Simulation summary

[r2SCAN+D3(BJ)] rhombohedral strontium iodide (SrI2) (space group R-3m): G_H = 5.82 GPa, aggregate Young's modulus Y (VRH) = 14.93 GPa, elastic stiffness constant C11 = 24.15 GPa, elastic stiffness constant C12 = 8.03 GPa, elastic stiffness constant C13 = 7.14 GPa
[LDA] monoclinic Bi4SSeTe4 (space group Cm) (remark: doubtful: it includes the strain energy of another functional's geometry): E_form = -0.2 eV atom⁻¹
[PBEsol] Pd6In (space group R-3), on the lattice of Au6In: DOS near E_F (about ±0.2 eV) = 1.045 states/eV per atom
[LDA] orthorhombic Sn3SiC (space group Ima2), at 2 GPa (remark: doubtful): DOS near E_F (about ±0.2 eV) = 0.295 states/eV per atom